DFT results

Task: estimate the PBEsol result for AuBaAs (P-6m2).
Answer: lowest zone-centre optic mode frequency (negative when imaginary) 66.02 cm⁻¹

Task: estimate the r2SCAN result for Ta4N3 (I4/mmm) (+1.6% strain applied along the [001] axis).
Answer: lowest zone-centre optic mode frequency (negative when imaginary) 37.81 cm⁻¹